compound & symmetry & case & theory & result \\
\hline
TlCu₇O₄ & C2/m & - & PBEsol0 & calculated smallest valence-to-conduction band gap at the same k-point 2.353 eV \\
LiKPb2Cl6 & R3 & on the lattice of LiAgPb2Cl6 & HSE06 & calculated smallest valence-to-conduction band gap at the same k-point 4.707 eV; median of the optical transition energies 7.807 eV \\